Task: estimate the DFT-r2SCAN result for B at an interstitial site in TiSi2 (titanium disilicide) (Cmcm) (B at the most stable site, with 3 Si and 2 Ti neighbors, relative to α-rhombohedral boron) (remark: not checked against measurements).
Answer: solution energy without ZPE correction 2.30 eV

Task: estimate the optB86b-vdW on r²SCAN geometries result for Si incorporated on the B sublattice in NbB2 (niobium diboride) (P6/mmm) (remark: not checked against measurements).
Answer: heat of solution of silicon (references: bulk Si and bulk B) 3.13 eV

Q: What does RPBE on rescaled r²SCAN geometries give for B trapped at a vacancy of N in Nb4N3 (I4/mmm) (the lowest of the inequivalent N sites, B next to 6 Nb, including the vacancy's formation, B taken from B2H6 with release of H2, removed N referred to the pure element) (remark: not checked against measurements; a site further from the vacancy may bind it more)?
A: The solution energy without ZPE correction is 1.13 eV and the solution energy including r2SCAN zero-point energy is 0.83 eV.

Task: estimate the optB86b-vdW on r²SCAN geometries result for W incorporated on the Os sublattice in AlOs (Pm-3m) (remark: not checked against measurements; may not be converged with the cell's size).
Answer: heat of solution of tungsten (references: bulk W and bulk Os) 1.10 eV

Task: estimate the optB86b-vdW on r²SCAN geometries result for Ir incorporated on the vanadium sublattice in VN (vanadium nitride) (P-6m2) (element-rich limits at μi = μi(pure element) or where a vacancy formation energy reaches zero, other compounds neglected) (remark: not checked against measurements).
Answer: defect formation energy of dissolved Ir, V-rich chemical potentials, bulk Ir reference 5.05 eV and defect formation energy of dissolved Ir, N-rich chemical potentials, bulk Ir reference 2.32 eV

Q: What does RPBE on r²SCAN geometries give for Ru on Al's site in Ni2Al3 (P-3m1) (the lowest of the inequivalent sites) (remark: not checked against measurements)?
A: The heat of solution of ruthenium (references: bulk Ru and bulk Al) is 1.89 eV.

Q: What does DFT-r2SCAN give for S bound to the Al vacancy in TiAl3 (titanium trialuminide) (I4/mmm) (most favorable of the nonequivalent Al sites, S surrounded by 4 Ti and 8 Al, counting the cost of creating the vacancy, chemical potentials of S from gaseous S2 and of Al from its elemental phase) (remark: not checked against measurements)?
A: The solution energy without ZPE correction is -0.65 eV and the E_sol (with ZPE) is -0.63 eV.

Q: What does optB86b-vdW on r²SCAN geometries give for Hf incorporated on the Si sublattice in NiSi (nickel monosilicide) (Pnma) (element-rich limits at μi = μi(pure element) or where a vacancy formation energy reaches zero, other compounds neglected) (remark: not checked against measurements)?
A: The defect formation energy of dissolved Hf, Ni-rich chemical potentials, bulk Hf reference is -0.27 eV and the defect formation energy of dissolved Hf, Si-rich chemical potentials, bulk Hf reference is 0.71 eV.

Task: estimate the PBEsol on rescaled r²SCAN geometries result for He trapped at a vacancy of Si in Ni3Si (Pm-3m) (He next to 12 Ni, including the vacancy's formation, He taken from He gas, removed Si referred to the pure element) (remark: not checked against measurements).
Answer: solution energy without ZPE correction 5.65 eV and solution energy including r2SCAN zero-point energy 5.73 eV

Q: What does RPBE on r²SCAN geometries give for Fe incorporated on the Nb sublattice in NbSi2 (niobium disilicide) (P6222) (element-rich limits at μi = μi(pure element) or where a vacancy formation energy reaches zero, other compounds neglected) (remark: not checked against measurements)?
A: The defect formation energy of dissolved Fe, Nb-rich chemical potentials, bulk Fe reference is 1.87 eV and the defect formation energy of dissolved Fe, Si-rich chemical potentials, bulk Fe reference is 0.29 eV.

Task: estimate the optB86b-vdW on r²SCAN geometries result for Zn incorporated on the Co sublattice in CoSi2 (cobalt disilicide) (Fm-3m) (remark: not checked against measurements).
Answer: heat of solution of zinc (references: bulk Zn and bulk Co) 2.23 eV

Task: estimate the RPBE on r²SCAN geometries result for Fe incorporated on the Zr sublattice in ZrB2 (zirconium diboride) (P6/mmm) (element-rich limits at μi = μi(pure element) or where a vacancy formation energy reaches zero, other compounds neglected) (remark: not checked against measurements; may not be converged with the cell's size).
Answer: defect formation energy of dissolved Fe, Zr-rich chemical potentials, bulk Fe reference 3.80 eV and defect formation energy of dissolved Fe, B-rich chemical potentials, bulk Fe reference 0.81 eV